TM gives PtAuO2 (P2/m, No. 10) (uniaxially strained by -3% along [001], zero transverse strain) an electronic DOS in a window of about ±0.2 eV centered on the Fermi energy of 0.348 states/eV per atom.
HSE03 predicts that ZrTiV3Ni (R3m, No. 160) has an electronic DOS in a window of about ±0.2 eV centered on the Fermi energy of 0.715 states/eV per atom.
r2SCAN+rVV10 predicts that Fe5Pt4Ni (Pmmm) has an electronic DOS in a window of about ±0.2 eV centered on the Fermi energy of 0.590 states/eV per atom, a spin polarization P close to the Fermi level of -54.89 %, a maximum atom-resolved spin moment of 3.282 μB and an orbital moment of the most magnetic element of 0.065 μB.
DFT (PBEsol) gives Mo4Rh3Ni3 (P3m1) an electronic DOS in a window of about ±0.2 eV centered on the Fermi energy of 1.377 states/eV per atom, a spin polarization P close to the Fermi level of -4.03 % and a maximum atom-resolved spin moment of 0.224 μB.
LAK gives Ca2WInO6 (Fm-3m) (at 4 GPa) (remark: doubtful: the average over energy may be far from the value at the Fermi level itself, and can even change the other way) an electronic DOS in a window of about ±0.2 eV centered on the Fermi energy of 0.725 states/eV per atom.
MS0 predicts that W2Ir3Pt3 (P-6m2) (on the lattice of W2Ir3Co3) has an electronic DOS in a window of about ±0.2 eV centered on the Fermi energy of 0.720 states/eV per atom.
DFT (PBEsol) gives Pt2Al3 (P-3m1) an electronic DOS in a window of about ±0.2 eV centered on the Fermi energy of 0.173 states/eV per atom, a shear modulus (VRH average) of 82.17 GPa, a Hill-averaged Young's modulus of 211.8 GPa, a stiffness matrix element C11 of 265.6 GPa, a stiffness matrix element C12 of 116.3 GPa and a stiffness matrix element C13 of 107.0 GPa.
LDA+SOC predicts that Cu2RhAl3 (P4/mmm, No. 123) has an electronic DOS in a window of about ±0.2 eV centered on the Fermi energy of 0.359 states/eV per atom.
DFT (PBEsol) predicts that Re2CrMn3 (R-3m) has an electronic DOS in a window of about ±0.2 eV centered on the Fermi energy of 0.755 states/eV per atom.
DFT-LDA gives BaPb5 (P6/mmm, No. 191) an electronic DOS in a window of about ±0.2 eV centered on the Fermi energy of 0.478 states/eV per atom.
AM05 gives ZrTa2Fe3 (P4/mmm, No. 123) (+2.4% (001) biaxial strain) an electronic DOS in a window of about ±0.2 eV centered on the Fermi energy of 0.819 states/eV per atom, a spin polarization P close to the Fermi level of 62.74 %, a maximum atom-resolved spin moment of 0.862 μB, a strain energy per atom of 14.48 meV atom⁻¹ and a mean biaxial stress (tension positive) of 6.780 GPa.
r2SCAN+rVV10 predicts that C54 TiGe2 (Fddd, No. 70) (+1% strain applied along the [100] axis) has an electronic DOS in a window of about ±0.2 eV centered on the Fermi energy of 0.327 states/eV per atom, a strain energy per atom of 1.020 meV atom⁻¹ and a σ_uniaxial (tensile > 0) of 2.145 GPa.
r2SCAN meta-GGA predicts that BaSrRh2O6 (P3m1, No. 156) (+2.4% (0001) biaxial strain) has an electronic DOS in a window of about ±0.2 eV centered on the Fermi energy of 0.584 states/eV per atom, a strain energy per atom of 7.249 meV atom⁻¹ and a mean biaxial stress (tension positive) of 3.507 GPa.
DFT-LDA predicts that IrCoCu2Al6 (P3m1, No. 156) (+2.25% shear deformation between [0001] and [1-100]) has an electronic DOS in a window of about ±0.2 eV centered on the Fermi energy of 0.257 states/eV per atom.
DFT (PBEsol) gives W3Mo4 (I4/mmm, No. 139) (remark: doubtful) an electronic DOS in a window of about ±0.2 eV centered on the Fermi energy of 0.510 states/eV per atom.
TM gives Y3PdNiCuSi3 (P-6, No. 174) an electronic DOS in a window of about ±0.2 eV centered on the Fermi energy of 0.315 states/eV per atom.
mBEEF predicts that TiTaNb3 (Fmm2) (on the lattice of TiTaW3) has an electronic DOS in a window of about ±0.2 eV centered on the Fermi energy of 1.453 states/eV per atom.
vdW-DF-C09 gives Fe3Pd2Ni (C2/m, No. 12) (at 9 GPa) an electronic DOS in a window of about ±0.2 eV centered on the Fermi energy of 0.671 states/eV per atom, a spin polarization P close to the Fermi level of -59.09 % and a maximum atom-resolved spin moment of 2.705 μB.
vdW-DF-cx gives YMoN2 (R-3m, No. 166) an electronic DOS in a window of about ±0.2 eV centered on the Fermi energy of 0.426 states/eV per atom and an average Fermi velocity of 3.934 10⁵ m/s.
r2SCAN-L gives Hf3RhCo2Al3 (P-62m, No. 189) an electronic DOS in a window of about ±0.2 eV centered on the Fermi energy of 0.622 states/eV per atom.
r2SCAN meta-GGA gives FeSi (Pm-3m) an electronic DOS in a window of about ±0.2 eV centered on the Fermi energy of 0.284 states/eV per atom.
r2SCAN+rVV10 predicts that Ni5GaSi (P4/mmm) has an electronic DOS in a window of about ±0.2 eV centered on the Fermi energy of 0.939 states/eV per atom.
WC gives Ti5ZnTl2 (I4/mmm, No. 139) an electronic DOS in a window of about ±0.2 eV centered on the Fermi energy of 1.102 states/eV per atom.
r2SCAN meta-GGA predicts that Ti2TaCu6 (P6/mmm, No. 191) (at 1.5 GPa) has an electronic DOS in a window of about ±0.2 eV centered on the Fermi energy of 0.466 states/eV per atom.
vdW-DF-cx predicts that Zr5In2Pb (I4/mmm) has an electronic DOS in a window of about ±0.2 eV centered on the Fermi energy of 0.899 states/eV per atom.
DFT (PBEsol) gives HfNi2Al5 (I4/mmm, No. 139) (-3% (001) biaxial strain) an electronic DOS in a window of about ±0.2 eV centered on the Fermi energy of 0.269 states/eV per atom, a strain energy per atom of 21.77 meV atom⁻¹ and a mean biaxial stress (tension positive) of -8.561 GPa.
r2SCAN+D3(BJ) gives 3R-NbS2 (R3m, No. 160) (+3% strain applied along the [11-20] axis) (remark: doubtful: the average over energy may be far from the value at the Fermi level itself, and can even change the other way) an electronic DOS in a window of about ±0.2 eV centered on the Fermi energy of 0.911 states/eV per atom.
DFT (PBEsol) gives Tl2RuCl2Br4 (C2/m) (-0.75% biaxial strain in the (010) plane) an electronic DOS in a window of about ±0.2 eV centered on the Fermi energy of 0.536 states/eV per atom, a spin polarization P close to the Fermi level of -89.25 %, a maximum atom-resolved spin moment of 1.276 μB, a strain energy per atom of 0.354 meV atom⁻¹ and a mean biaxial stress (tension positive) of -0.229 GPa.
HSE06 hybrid DFT gives Hf2GaC (R3m, No. 160) an electronic DOS in a window of about ±0.2 eV centered on the Fermi energy of 0.188 states/eV per atom, an average Fermi velocity of 7.597 10⁵ m/s, a shear modulus (VRH average) of 108.0 GPa, a Hill-averaged Young's modulus of 259.4 GPa, a stiffness matrix element C11 of 315.9 GPa and a stiffness matrix element C12 of 71.85 GPa.
DFT (PBEsol) gives Ta5Al2C3 (R-3m) (on the lattice of Ta5Ga2C3) an electronic DOS in a window of about ±0.2 eV centered on the Fermi energy of 0.235 states/eV per atom.
r2SCAN meta-GGA predicts that Zr3AlC (Pm-3m, No. 221) (-1% (001) biaxial strain) has an electronic DOS in a window of about ±0.2 eV centered on the Fermi energy of 0.420 states/eV per atom, a strain energy per atom of 3.827 meV atom⁻¹ and a mean biaxial stress (tension positive) of -3.383 GPa.
HISS gives Au4AgGa (Cmmm) (remark: doubtful: the k-mesh, or the interpolation on it, may be too coarse) an electronic DOS in a window of about ±0.2 eV centered on the Fermi energy of 0.220 states/eV per atom.